When antiparallel BL ZrSe₂ in the AbC AcB → AbC BaC sliding transition (at -2% biaxial strain, sites lettered from the bottom, anions in capitals) is calculated with optB86b-vdW (remark: not checked against measurements; rough, as the gap is nearly or fully closed), the electrostatic potential step change (top − bottom, in vacuum) is -172.3 mV and the switchable P_2D (half the absolute change in vertical dipole per area) is 0.763 pC/m.
We ran HSE06-D3(BJ) on r2SCAN+rVV10 geometries on a parallel-aligned WS₂ bilayer undergoing in-plane interlayer translation from AbA BcB to AbA CaC registry (sites lettered from the bottom, anions in capitals) (remark: not checked against measurements) and found that its electrostatic potential step change (top − bottom, in vacuum) is 95.2 mV and its switchable P_2D (half the absolute change in vertical dipole per area) is 0.421 pC/m.
We ran HSE06-D3(BJ) on r2SCAN+rVV10 geometries on a parallel bilayer of H-MoTe2 sliding from AbA BcB to AbA CaC stacking (at -4% biaxial strain, sites lettered from the bottom, anions in capitals) (remark: not checked against measurements) and found that its electrostatic potential step change (top − bottom, in vacuum) is 64.2 mV and its switchable P_2D (half the absolute change in vertical dipole per area) is 0.284 pC/m.
When a bilayer of WSSe (Se-W-S from the bottom) on WSe2 sliding from AbA BcB to AbA CaC stacking (sites lettered from the bottom, anions in capitals, strained to a common lattice) is calculated with HSE06-D3(BJ) on r2SCAN+rVV10 geometries (remark: not checked against measurements), the electrostatic potential step change (top − bottom, in vacuum) is 76.7 mV and the switchable P_2D (half the absolute change in vertical dipole per area) is 0.340 pC/m.
We ran HSE06-D3(BJ) on r2SCAN+rVV10 geometries on a parallel-aligned MoSe₂ bilayer undergoing in-plane interlayer translation from AbA BcB to AbA CaC registry (at -2% biaxial strain, sites lettered from the bottom, anions in capitals) (remark: not checked against measurements) and found that its electrostatic potential step change (top − bottom, in vacuum) is 78.0 mV and its switchable P_2D (half the absolute change in vertical dipole per area) is 0.345 pC/m.
We ran HSE06-D3(BJ) on r2SCAN+rVV10 geometries on a parallel-aligned WSe₂ bilayer undergoing in-plane interlayer translation from AbA BcB to AbA CaC registry (under a vertical pressure of 2 GPa, sites lettered from the bottom, anions in capitals) (remark: not checked against measurements) and found that its electrostatic potential step change (top − bottom, in vacuum) is 141.3 mV and its switchable P_2D (half the absolute change in vertical dipole per area) is 0.626 pC/m.
We ran HSE06-D3(BJ) on r2SCAN+rVV10 geometries on the antiparallel HfS₂ (top)/ZrS₂ (bottom) bilayer during a lateral shift from AbC AcB to AbC BaC stacking (sites lettered from the bottom, anions in capitals, strained to a common lattice) (remark: not checked against measurements) and found that its electrostatic potential step change (top − bottom, in vacuum) is -46.7 mV and its switchable P_2D (half the absolute change in vertical dipole per area) is 0.207 pC/m.
We ran HSE06-D3(BJ) on r2SCAN+rVV10 geometries on a bilayer of α-In2Se3 (fourfold side up) on α-In2Se3 (fourfold side down) sliding from AbBcA BaCcB to AbBcA CbAaC stacking (under a vertical pressure of 1 GPa, sites lettered from the bottom, anions in capitals) (remark: not checked against measurements; a layer's own planes slip at some shifts, so it may keep its form only by symmetry) and found that its electrostatic potential step change (top − bottom, in vacuum) is -42.4 mV and its switchable P_2D (half the absolute change in vertical dipole per area) is 0.188 pC/m.
When antiparallel BL PtS₂ in the AbC AcB → AbC BaC sliding transition (under a vertical pressure of 4 GPa, sites lettered from the bottom, anions in capitals) is calculated with HSE06-D3(BJ) on r2SCAN+rVV10 geometries (remark: not checked against measurements), the electrostatic potential step change (top − bottom, in vacuum) is -327.5 mV and the switchable P_2D (half the absolute change in vertical dipole per area) is 1.450 pC/m.
When a bilayer of GaSe-type In2SSe (S-In-In-Se from the bottom) on InSe sliding from AbbA BccB to AbbA CaaC stacking (sites lettered from the bottom, anions in capitals, strained to a common lattice) is calculated with HSE06-D3(BJ) on r2SCAN+rVV10 geometries (remark: not checked against measurements), the electrostatic potential step change (top − bottom, in vacuum) is -39.6 mV and the switchable P_2D (half the absolute change in vertical dipole per area) is 0.175 pC/m.
When antiparallel BL HfSe₂ in the AbC AcB → AbC BaC sliding transition (at -4% biaxial strain, sites lettered from the bottom, anions in capitals) is calculated with LDA (remark: not checked against measurements; rough, as the gap is nearly or fully closed), the electrostatic potential step change (top − bottom, in vacuum) is -59.1 mV, the switchable P_2D (half the absolute change in vertical dipole per area) is 0.262 pC/m, the sliding activation barrier E_a is 11.74 meV per unit cell, the sliding energy barrier per unit area is 1.090 meV/Å^2 and the theoretical shear strength for interlayer slip is 269 MPa.
We ran HSE06-D3(BJ) on r2SCAN+rVV10 geometries on a bilayer of α-In2Se3-type In2S3 (fourfold side down) on α-In2Se3-type In2S3 (fourfold side up) sliding from AcBbA BcCaB to AcBbA CaAbC stacking (sites lettered from the bottom, anions in capitals) (remark: not checked against measurements; a layer's own planes slip at some shifts, so it may keep its form only by symmetry) and found that its electrostatic potential step change (top − bottom, in vacuum) is -44.6 mV and its switchable P_2D (half the absolute change in vertical dipole per area) is 0.198 pC/m.
We ran HSE06-D3(BJ) on r2SCAN+rVV10 geometries on antiparallel BL SnSe₂ in the AbC AcB → AbC BaC sliding transition (under a vertical pressure of 4 GPa, sites lettered from the bottom, anions in capitals) (remark: not checked against measurements) and found that its electrostatic potential step change (top − bottom, in vacuum) is -100.7 mV and its switchable P_2D (half the absolute change in vertical dipole per area) is 0.446 pC/m.
We ran optB86b-vdW on a parallel bilayer of boron phosphide on MoS2 sliding from AbA Bc to AbA Ca stacking (sites lettered from the bottom, anions in capitals, strained to a common lattice) (remark: not checked against measurements; only one of the two stackings is stable, so it can't switch) and found that its electrostatic potential step change (top − bottom, in vacuum) is -21.6 mV and its switchable P_2D (half the absolute change in vertical dipole per area) is 0.096 pC/m.
We ran HSE06-D3(BJ) on r2SCAN+rVV10 geometries on an antiparallel bilayer of WS2 on MoS2 sliding from AbA BaB to AbA CbC stacking (sites lettered from the bottom, anions in capitals, strained to a common lattice) (remark: not checked against measurements) and found that its electrostatic potential step change (top − bottom, in vacuum) is -1.8 mV and its switchable P_2D (half the absolute change in vertical dipole per area) is 0.008 pC/m.
When the antiparallel SnS₂ (top)/HfS₂ (bottom) bilayer during a lateral shift from AbC AcB to AbC BaC stacking (sites lettered from the bottom, anions in capitals, strained to a common lattice) is calculated with HSE06-D3(BJ) on r2SCAN+rVV10 geometries (remark: not checked against measurements), the electrostatic potential step change (top − bottom, in vacuum) is -33.2 mV and the switchable P_2D (half the absolute change in vertical dipole per area) is 0.147 pC/m.
We ran HSE06-D3(BJ) on r2SCAN+rVV10 geometries on a parallel bilayer of CdI2-type PbCl2 on InSe sliding from AbbA BcA to AbbA CaB stacking (sites lettered from the bottom, anions in capitals, strained to a common lattice) (remark: not checked against measurements) and found that its electrostatic potential step change (top − bottom, in vacuum) is -59.2 mV and its switchable P_2D (half the absolute change in vertical dipole per area) is 0.262 pC/m.
When monolayer PtSe₂ on monolayer GaSe in parallel alignment, on sliding from AbbA BcA to AbbA CaB registry (sites lettered from the bottom, anions in capitals, strained to a common lattice) is calculated with HSE06-D3(BJ) on r2SCAN+rVV10 geometries (remark: not checked against measurements), the electrostatic potential step change (top − bottom, in vacuum) is 97.4 mV and the switchable P_2D (half the absolute change in vertical dipole per area) is 0.431 pC/m.
We ran LDA on a parallel HfSe₂ (top)/ZrSe₂ (bottom) bilayer along the AbC AbC → AbC BcA sliding path (sites lettered from the bottom, anions in capitals, strained to a common lattice) (remark: not checked against measurements; rough, as the gap is nearly or fully closed) and found that its electrostatic potential step change (top − bottom, in vacuum) is -34.8 mV, its switchable P_2D (half the absolute change in vertical dipole per area) is 0.154 pC/m, its sliding barrier (out of AbC AbC stacking) is 52.31 meV per unit cell, its sliding barrier per area (out of AbC AbC stacking) is 4.433 meV/Å², its sliding barrier (out of AbC BcA stacking) is 0.61 meV per unit cell and its peak interlayer shear stress (out of AbC AbC stacking) is 720 MPa.
When an antiparallel bilayer of HfSe2 on GaSe sliding from AbbA BaC to AbbA CbA stacking (sites lettered from the bottom, anions in capitals, strained to a common lattice) is calculated with HSE06-D3(BJ) on r2SCAN+rVV10 geometries (remark: not checked against measurements), the electrostatic potential step change (top − bottom, in vacuum) is -26.8 mV and the switchable P_2D (half the absolute change in vertical dipole per area) is 0.119 pC/m.
When R-type 2L-BN in a sliding-induced stacking transition from Ab Bc to Ab Ca (at -2% biaxial strain, sites lettered from the bottom, anions in capitals) is calculated with HSE06-D3(BJ) on r2SCAN+rVV10 geometries (remark: not checked against measurements), the electrostatic potential step change (top − bottom, in vacuum) is -197.4 mV and the switchable P_2D (half the absolute change in vertical dipole per area) is 0.874 pC/m.
When a bilayer of WSSe (Se-W-S from the bottom) on MoSe2 sliding from AbA BaB to AbA CbC stacking (sites lettered from the bottom, anions in capitals, strained to a common lattice) is calculated with HSE06-D3(BJ) on r2SCAN+rVV10 geometries (remark: not checked against measurements), the electrostatic potential step change (top − bottom, in vacuum) is 3.2 mV and the switchable P_2D (half the absolute change in vertical dipole per area) is 0.014 pC/m.
When a bilayer of α-In2Se3-type Ga2S3 (fourfold side down) on α-In2Se3-type Ga2S3 (fourfold side up) sliding from AcBbA BcCaB to AcBbA CaAbC stacking (sites lettered from the bottom, anions in capitals) is calculated with HSE06-D3(BJ) on r2SCAN+rVV10 geometries (remark: not checked against measurements), the electrostatic potential step change (top − bottom, in vacuum) is 4.4 mV and the switchable P_2D (half the absolute change in vertical dipole per area) is 0.019 pC/m.